Calculated properties

Task: estimate the MACE-MPA-0 (machine-learned potential) result for Sc3MnPb2 (P-3m1, #164).
Answer: bulk modulus 62 GPa

Task: estimate the DFT (LDA) result for AgCuSn4 (P4/mmm, #123).
Answer: lowest optical phonon at the zone centre (negative if imaginary) 51.15 cm⁻¹

Task: estimate the PBEsol+D3 result for CsAlS2 (C2/c) (+2.4% uniaxial strain along [010]).
Answer: calculated smallest direct gap 3.296 eV

Q: What does DFT-PBEsol give for KLuO2 (R3m, #160) (remark: doubtful)?
A: The hole mass (harmonic mean over directions) is 1.109 m_e.

Q: What does DFT (LDA) give for Ca2LaNbO6 (R-3, #148)?
A: The calculated band gap is 3.35 eV.

Q: What does MACE-MPA-0 (machine-learned potential) give for CsRb2Ir3Te6 (Cm, #8)?
A: The formation energy is -0.50 eV/atom.

Q: What does mBEEF give for LaCo2SnSi (I4mm, #107) (remark: doubtful: it includes the strain energy of another functional's geometry)?
A: The formation energy is -0.49 eV/atom.

Q: What does DFT-r2SCAN give for BaMg2PtSi (I4mm, #107)?
A: The density of states within about 0.2 eV of the Fermi level is 0.397 states/eV per atom, the Drude plasma energy (mean over directions) is 3.954 eV, the Drude plasma energy (in the basal plane) is 2.931 eV, the Drude plasma energy (along c) is 5.452 eV, the resistivity times mean free path, ρλ (mean over directions) is 21.64 10⁻¹⁶ Ω m² and the resistivity times mean free path, ρλ (in the basal plane) is 31.32 10⁻¹⁶ Ω m².